DFT results

CeOs2Si2 [I4/mmm] by PBEsol+SOC => density of states within about 0.2 eV of the Fermi level 1.421 states/eV per atom
Al3CuNi4 [P4/mmm], neutral antisite Ni on the Cu sublattice (NiCu), 32 atoms per supercell by MS0 => density of states within about 0.4 eV of the Fermi level 0.547 states/eV per atom
In2NiY [Cmcm] by mBEEF => density of states within about 0.2 eV of the Fermi level 0.447 states/eV per atom
Cs2BiF6 [P-3m1], (10-10) surface, 16.8 Å film by DFT-HSE06 (remark: doubtful: the average over energy may be far from the value at the Fermi level itself, and can even change the other way) => density of states within about 0.2 eV of the Fermi level 0.529 states/eV per atom
LaZrNi2Ge2 [P-3m1], (11-20) surface, 6.3 Å film by DFT-HSE06 => work function 3.93 eV
(001)-oriented TiZrN surface [C2/m], 19.7 Å slab by DFT-r2SCAN => surface energy 1.84 J/m2
(001)-oriented SnNi2As surface [Pmmn], 19.5 Å slab by DFT-PBEsol => calculated band gap 0.00 eV
ZrBaO3 [I4/mcm], Y substituting for Ba (YBa), 1 out of 8 by DFT-HSE06 => calculated widest gap near the Fermi level 4.849 eV, calculated gap between filled and empty levels 0.000 eV [observed: undoped ZrBaO3 (cubic perovskite, Pm-3m): band gap 5.3 eV]
CoNiGe, (10-10) film, about 11 Å thick (on the ordered crystal's own axes), with Ru for the outermost Co by BEEF-vdW => magnetic moment 0.12 μB/atom
BiAs3Se6 [P21/m], (010) surface, 3.8 Å film by DFT-r2SCAN => electron affinity 3.87 eV
ordered Sn0.125Ge0.875 [Pm], neutral Sn-site vacancy (VSn) (site 1 of 2), 32 atoms per supercell by DFT-r2SCAN => density of states within about 0.4 eV of the Fermi level 0.149 states/eV per atom
Mo2Ta2S3Se5 [P3m1], neutral antisite Ta on the Mo sublattice (TaMo) (site 2 of 2), 36 atoms per supercell by r2SCAN+rVV10 => density of states within about 0.4 eV of the Fermi level 0.449 states/eV per atom
L12 PtFe3, Cu substituting for Fe (CuFe), 1 out of 24 by DFT-PBEsol => substitution energy -0.03 eV
TaPd2 [Immm], (010) surface, 9.6 Å film by DFT-PBEsol => surface energy 2.78 J/m2
AgCu2BiF8 [I422], neutral Ag-on-Cu antisite, 24-atom cell by DFT-HSE06 (remark: doubtful) => calculated widest gap near the Fermi level 1.620 eV
Zr3GaC [Cmcm] by r2SCAN+D3(BJ)-ATM => formation energy -0.82 eV/atom